Calculated properties

Ca on Si's site in 4H-SiC [P63mc] (4H polytype, quasi-cubic (k) Si site, charge -2, no free-carrier scattering, 1e20 defects/cm³, averaged over directions) was studied in HSE06 (partly with r2SCAN force constants) + T-matrix and Boltzmann transport (remark: the same calculation in r2SCAN missed its lab check on dopants that give free carriers; the defect's scattering is probably a little low; from a small supercell, whose images affect the defect strongly), where its k_L (T = 300 K, boundary scattering length 20 nm) equals 25.5 W m-1 K-1, its k_L (T = 300 K, boundary scattering length 100 nm) equals 53.9 W m-1 K-1 and its k_L (T = 300 K, boundary scattering length 1000 nm) equals 91.8 W m-1 K-1.